According to PBEsol on r2SCAN+rVV10 geometries, perovskite BaZrO3 with 1 Mg for Zr and 2 Nb for Zr in 8 formula units (lowest arrangement found, stress-free, space group P4/m, pseudocubic axes a ≤ b ≤ c) (remark: not checked against measurements; its symmetry isn't settled) has an average BEC of Ba along a of 2.75 e, an average Born effective charge of Ba along the b axis of 2.78 e, a mean barium Born dynamical charge along c of 2.78 e, an average BEC of Mg along a of 2.50 e, an average Born effective charge of Mg along the b axis of 2.75 e and a mean magnesium Born dynamical charge along c of 2.75 e.
At the HSE06 hybrid DFT level, chlorine substituting for oxygen in amorphous indium zinc oxide with In:Zn = 1:5 (on a fourfold-coordinated O site with Zn neighbors at 1.96, 1.99, 2.01 and 2.09 Å in the defect-free host) (remark: a learned potential made the glass; not checked against measurements; one site in one model; one of its charges may have a lower form; the ion has left its site, so it's more like an interstitial near a neutral vacancy; includes a lasting rearrangement of the glass) shows a (+/-) defect level below the bottom of the conduction band of -1.27 eV.
According to RPBE//rev-vdW-DF2, C2 adsorbed on Rh(111) precovered with 3.0 CHC per nm² (1.01 nm² cell) (remark: the same calculation in rev-vdW-DF2 missed its lab check on clean surfaces) has a formation energy ΔEf with respect to gaseous CH4 and H2 of 4.46 eV and a change in adsorption energy relative to the clean surface (positive = weaker binding) of 0.29 eV.
At the PBE0-D3(BJ)//ωB97X-D3(BJ) level, the gas-phase abstraction Ti(CH3)2Cp2 + CH3 → Ti(CH2)(CH3)Cp2 + CH4 (remark: the same calculation in ωB97M-V missed its lab check on activation energies) shows an enthalpy of activation at 298 K (doublet pathway, from separated reactants) of 24.9 kJ/mol.